TiIrGe (space group P-6m2), (11-20) surface, 10.6 Å film by optB88-vdW → density of states within about 0.2 eV of the Fermi level 0.935 states/eV per atom